Simulation summary

Calculations on the reaction Zr* + 4 F* + 2 N2H4(g) → Zr vacancy + ZrF4(N2H4)2(g) at a top Zr atom (originally bonded to 6 F; already out on the surface, 6.4 Å from its lattice site) on F-covered monoclinic ZrO$_{2}$($\bar{1}$11), 18.0 F atoms/nm² (1.33 nm² cell of a rebuilt version of the surface) with r2SCAN+rVV10 (remark: not checked against measurements; the surface has many rebuilt forms, and lower ones may exist; the surface is metastable, as it has a lower form) yield a total reaction energy per atom removed of 0.28 eV.